- Na4U3RuN8 (sodium uranium ruthenium nitride) [R-3m]: r²SCAN ΔE(VB1–VB2) 0.16 eV
- Li10Zn3Ge4O16 [P1]: r²SCAN ΔE(VB1–VB2) 0.02 eV